Computed values

N12 gives SnNi₆As in No. 123 a N(E) within ~0.2 eV of EF of 0.594 states/eV per atom.
PBEsol predicts that SnZn₂Cs₂Te₄ in No. 12 (fixed Cs₂Cd₂SnTe₄ cell) (remark: doubtful) has a static dielectric constant κ of 25.3.
r²SCAN predicts that InAl5As6 in R3 has a shear modulus (VRH average) of 40.97 GPa, a Hill-averaged Young's modulus of 103.5 GPa, a second-order elastic constant C11 of 132.9 GPa, a second-order elastic constant C12 of 49.65 GPa and a second-order elastic constant C13 of 34.25 GPa.
r²SCAN predicts that Be2ZnHgS4 in P-42m (+0.5% biaxial strain in the (001) plane) has a lattice parameter a of 5.223 Å, a lattice constant c of 5.369 Å, a ρ of 4.673 g cm⁻³, a ⟨dNN⟩ of 2.227 Å, a shortest center-to-vertex distance in the Zn coordination polyhedron of 2.349 Å and a longest Zn–neighbour distance in the first coordination sphere of 2.349 Å.